Within ωB97M-V//r²SCAN+rVV10, SiMe3(NMe2) adsorbed on amorphous SiO2 with 4.1 Si-CH3 per nm² (coverage 0.69 per nm², intact) (remark: not checked against measurements; one small patch, and a learned potential made the glass) is found to have an electronic adsorption energy ΔE_ads, exothermic negative of -0.68 eV.